Compound  Symmetry  Theory  net spin moment [μB/atom]
PuGeF$_6$  Fm$\bar{3}$m  r²SCAN  0.00
Sn$_2$La$_5$Ge$_2$  Cmce  r²SCAN  0.10
Na2AlCrF8  Cmmm  r2SCAN+U  0.25
CeAsP4  P21/m  r²SCAN  0.17
PuTl$_2$O$_2$F$_4$  C2/m  r2SCAN+U  0.22
MnFe2GaN  C2/m  r²SCAN  0.00
Na2MnPd2O6  C2/m  r2SCAN+U  0.00
Zr6Fe5Co  Immm  r²SCAN  0.00
SnSc$_6$S$_3$  P2$_1$/m  r²SCAN  0.00
Sc9In3N2  P-3m1  r²SCAN  0.18
TiZrAgS$_4$  Imm2  r²SCAN  0.13
MnCa$_2$Sb$_2$  Cmc2$_1$  r2SCAN+rVV10  0.00